| Crystal | Symmetry | Functional | Average distance from the Ga site to its 12 nearest neighbors [Å] |
|---|---|---|---|
| AgIn2Ga | Cm | PBEsol | 3.071 |